DFT results

We ran r²SCAN+D3(BJ) on SiS2 in C2/m, no. 12 and found that its minimum distance from Si to any other atom is 2.221 Å.